GaTi4N3 (P63/mmc) / r2SCAN / electron–phonon mass-enhancement parameter λ 0.13 / Σλ_ν/λ for the three lowest phonon branches (ν = 1–3) 6 % / superconducting critical temperature Tc 0.00 K / anisotropic superconducting transition temperature 0.00 K / electronic heat capacity coefficient renormalised by electron-phonon coupling 3.0 mJ/(K² mol of formula units) / D(EF) including both spins 0.14 per eV per atom
Sn2OF2 (C2/m), electron transport / r2SCAN with spin–orbit coupling / maximum power factor per unit relaxation time (PF/τ) at 300 K 10 ×10¹⁰ W/(m K² s) / maximum power factor per unit relaxation time (PF/τ) at 600 K 28 ×10¹⁰ W/(m K² s) / maximum power factor per unit relaxation time (PF/τ) at 900 K 45 ×10¹⁰ W/(m K² s)
NpAm6O12 (R-3) / r2SCAN / square root of the per-axis mean-square displacement (MSD) of Np at 298 K 0.056 Å / square root of the per-axis mean-square displacement (MSD) of Am at 298 K 0.065 Å / square root of the per-axis mean-square displacement (MSD) of O at 298 K 0.086 Å
Ga2Te3 (I41md) / r2SCAN+rVV10 / Ga phonon band center 162 1/cm / Te phonon band center 101 1/cm
ordered Sn0.125Ge0.875Te (R3m) / r2SCAN with spin–orbit coupling (remark: The undoped crystal's own electrons and holes change the coefficient by 10 μV/K or more up to 10¹⁸ per cm³ at 600 K and up to 10¹⁹ at 900 K, and the second set's often at heavier doping and lower temperature too. Those values hang on the gap, and on giving electrons and holes the same relaxation time. r2SCAN usually makes a gap too narrow. HSE06 gives these bands a gap of 0.53 eV) / undoped a-axis Seebeck coefficient at 300 K 350 uV/K / undoped a-axis Seebeck coefficient at 600 K 209 uV/K / undoped a-axis Seebeck coefficient at 900 K 129 uV/K / undoped c-axis Seebeck coefficient at 300 K -136 uV/K / undoped c-axis Seebeck coefficient at 600 K -91 uV/K / undoped c-axis Seebeck coefficient at 900 K -57 uV/K
ZnRuO4 (P2/c), at 300 K / r2SCAN / phonon frequency below which 50% of the heat is carried 78 1/cm / phonon frequency below which 90% of the heat is carried 251 1/cm
ZnP (Pbca), holes / r2SCAN with spin–orbit coupling (remark: The undoped crystal's own electrons and holes change the coefficient by 10 μV/K or more up to 10¹⁸ per cm³ at 900 K, and the second set's often at heavier doping and lower temperature too. Those values hang on the gap, and on giving electrons and holes the same relaxation time. r2SCAN usually makes a gap too narrow. HSE06 gives these bands a gap of 1.41 eV) / maximum power factor per unit relaxation time (PF/τ) at 300 K 6.9 ×10¹⁰ W/(m K² s) / maximum power factor per unit relaxation time (PF/τ) at 600 K 17 ×10¹⁰ W/(m K² s) / maximum power factor per unit relaxation time (PF/τ) at 900 K 30 ×10¹⁰ W/(m K² s)
KLi3B4O8 (R-3) / r2SCAN / K c-axis RMS displacement at 298 K 0.151 Å / 298 K rms displacement ⟨u_⊥c²⟩^(1/2) of potassium atoms 0.107 Å / Li c-axis RMS displacement at 298 K 0.113 Å / 298 K rms displacement ⟨u_⊥c²⟩^(1/2) of lithium atoms 0.120 Å / B c-axis RMS displacement at 298 K 0.081 Å / 298 K rms displacement ⟨u_⊥c²⟩^(1/2) of boron atoms 0.078 Å
high-temperature Ru2Ge3, p-type transport / HSE06 with spin–orbit coupling / Seebeck coefficient S at T = 600 K and doping concentration 1e+18 cm⁻³ 423 uV/K / Seebeck coefficient S at T = 600 K and doping concentration 1e+19 cm⁻³ 231 uV/K / Seebeck coefficient S at T = 600 K and doping concentration 1e+20 cm⁻³ 79 uV/K
Li2CaHfF8 (I-4) / r2SCAN / n (E ⊥ c) 1.489 / refractive index nc (E ∥ c) 1.510
YO(NO3) (Pcca), electron transport / HSE06 with spin–orbit coupling (remark: The electrons are so heavy that they may hop rather than move in bands, which the calculation assumes) / Seebeck coefficient S at T = 900 K and doping concentration 1e+18 cm⁻³ -850 uV/K / Seebeck coefficient S at T = 900 K and doping concentration 1e+19 cm⁻³ -651 uV/K / Seebeck coefficient S at T = 900 K and doping concentration 1e+20 cm⁻³ -453 uV/K / Seebeck coefficient S at T = 900 K and doping concentration 1e+21 cm⁻³ -253 uV/K
La2GeI2 (R-3m) / r2SCAN+rVV10 / maximum phonon frequency 194 1/cm / highest zone-centre LO frequency 194 1/cm / centroid of the phonon DOS 99 1/cm / Debye temperature from the mean lattice vibrational frequency 190 K / width of the largest phonon bandgap 0 1/cm / zero-point energy (ZPE) 18.4 meV/atom
SrCaZnSb2 (Cmc21) / r2SCAN+rVV10 / upper bound to the double-well depth of the polar distortion 40.7 meV/atom / excess energy of the non-polar reference phase over the polar crystal 40.7 meV/atom
BaMgTe2O7 (Ama2), electron transport / HSE06 with spin–orbit coupling / Seebeck coefficient S at T = 900 K and doping concentration 1e+18 cm⁻³ -668 uV/K / Seebeck coefficient S at T = 900 K and doping concentration 1e+19 cm⁻³ -470 uV/K / Seebeck coefficient S at T = 900 K and doping concentration 1e+20 cm⁻³ -272 uV/K / Seebeck coefficient S at T = 900 K and doping concentration 1e+21 cm⁻³ -81 uV/K
MgNiSiO4 olivine / r2SCAN+U and HSE06 / strongest IR peak position 860 1/cm / intensity of the strongest infrared line 695 km/mol / total IR intensity 4220 km/mol / highest polar LO phonon frequency 1065 1/cm
CuSn2As3 (Cc) / r2SCAN+rVV10 / average second-order on-site IFC of Cu atoms 93 N/m / average second-order on-site IFC of Sn atoms 154 N/m / average second-order on-site IFC of As atoms 147 N/m